DFT results

Crystal, Symmetry, Case, Theory, Softest optical mode frequency at q = 0 (negative if unstable) [cm⁻¹]
cubic AlRh₂Zn, Fm3̄m, uniaxially strained by +2% along [001], HISS, 205.1